Relaxed structures from a DFT study of these cases:
- MoF6 adsorbed on aminated monoclinic HfO2(001), with 3.8 bridging NH2 and 3.8 bridging OH per nm²
- the reaction MoF6 → MoF5* + F* on aminated monoclinic HfO2(001), with 3.8 bridging NH2 and 3.8 bridging OH per nm²
- the reaction O-H* + MoF6 → O-MoF5* + HF on aminated monoclinic HfO2(001), with 3.8 bridging NH2 and 3.8 bridging OH per nm²

They can include metastable forms and reference structures, such as a clean host or a free molecule. Learned potentials proposed many of the starting structures, and made any amorphous part.

A slab (F5H23Hf32MoN8O64), relaxed in r2SCAN+rVV10 with the first 40 atoms held:
133
Lattice="10.179 0 0 0 10.3684 0 0 0 30" pbc="T T F"
H 4.284 1.05 6.001
H 9.374 1.047 6
H 4.287 6.232 6
H 9.374 6.232 6.001
H 3.098 2.048 6.49
H 8.188 2.046 6.488
H 3.101 7.232 6.486
H 8.187 7.23 6.488
N 3.767 1.36 6.815
N 8.857 1.359 6.814
N 3.769 6.544 6.813
N 8.856 6.543 6.814
O 4.429 3.962 7.258
O 9.518 3.962 7.258
O 4.428 9.146 7.258
O 9.518 9.146 7.258
H 0.518 0.019 7.366
H 5.608 0.019 7.366
H 0.519 5.203 7.366
H 5.607 5.203 7.37
O 1.145 0.739 7.639
O 6.234 0.739 7.64
O 1.146 5.924 7.638
O 6.234 5.924 7.642
Hf 2.993 4.974 8.156
Hf 8.082 4.974 8.157
Hf 2.992 10.158 8.157
Hf 8.082 10.158 8.157
Hf 5.071 2.412 8.382
Hf 10.161 2.412 8.382
Hf 5.071 7.597 8.382
Hf 10.16 7.596 8.382
O 1.775 3.385 8.637
O 6.864 3.384 8.637
O 1.775 8.568 8.637
O 6.864 8.569 8.637
O 3.574 1.24 9.471
O 8.664 1.239 9.47
O 3.574 6.424 9.47
O 8.663 6.423 9.471
O 4.037 3.9 9.779
O 9.131 3.896 9.775
O 4.038 9.079 9.774
O 9.128 9.078 9.769
O 0.781 1.694 10.319
O 5.875 1.69 10.324
O 0.785 6.872 10.33
O 5.868 6.875 10.329
Hf 7.551 7.96 10.649
Hf 2.457 2.784 10.654
Hf 7.554 2.779 10.66
Hf 2.468 7.956 10.662
Hf 4.7 0.225 11.103
Hf 9.785 0.222 11.098
Hf 4.697 5.411 11.12
Hf 9.797 5.399 11.113
O 1.327 9.486 11.349
O 1.33 4.307 11.383
O 6.407 4.302 11.368
O 6.404 9.481 11.364
O 3.127 1.341 12.031
O 8.221 1.331 12.044
O 8.222 6.515 12.039
O 3.119 6.52 12.088
O 8.72 3.838 12.333
O 3.625 3.856 12.341
O 3.628 9.022 12.339
O 8.701 9.024 12.319
O 0.355 0.866 12.976
O 5.425 0.877 13.003
O 0.345 6.05 13.025
O 5.433 6.056 13.016
Hf 2.075 10.158 13.235
Hf 7.153 4.939 13.278
Hf 2.063 4.954 13.308
Hf 7.131 10.128 13.267
Hf 4.292 2.429 13.706
Hf 9.39 2.375 13.717
Hf 9.325 7.561 13.691
Hf 4.293 7.571 13.754
O 0.934 3.428 14.001
O 6.003 3.452 14.022
O 0.866 8.672 14.003
O 5.956 8.667 14.049
O 2.754 1.271 14.578
O 7.793 1.262 14.603
O 7.796 6.445 14.595
O 2.676 6.463 14.733
O 8.295 3.912 14.903
O 3.227 3.961 14.942
O 3.153 9.135 14.911
O 8.266 9.101 14.895
O 10.085 1.706 15.679
O 4.982 1.805 15.726
O 4.956 6.985 15.728
O 10.034 7.015 15.694
Hf 1.569 8.017 15.851
Hf 6.801 2.745 15.979
Hf 1.626 2.827 16.007
Hf 6.796 7.874 16.009
Hf 8.831 0.184 16.223
Hf 3.775 0.279 16.153
Hf 8.953 5.3 16.26
Hf 3.78 5.394 16.343
O 0.469 4.305 16.587
O 5.607 4.445 16.618
O 0.554 9.63 16.703
O 5.544 9.587 16.76
H 6.238 5.159 16.941
H 1.179 10.358 16.996
O 2.36 1.15 17.141
O 7.401 1.196 17.123
O 7.419 6.349 17.106
H 6.182 10.282 17.062
O 2.051 6.451 17.268
N 2.92 3.813 17.595
N 8.031 3.798 17.581
N 8.076 8.968 17.559
H 3.978 8.507 17.731
N 2.975 8.702 17.716
H 8.74 8.28 17.898
H 8.659 3.11 17.979
H 3.607 3.175 17.984
F 4.185 6.374 18.267
H 2.314 4.068 18.367
H 7.495 4.182 18.352
H 7.568 9.281 18.379
H 2.801 9.472 18.36
Mo 2.309 7.012 18.991
F 0.635 6.197 19.255
F 1.194 8.431 19.443
F 2.781 5.596 20.076
F 3.48 7.921 20.126
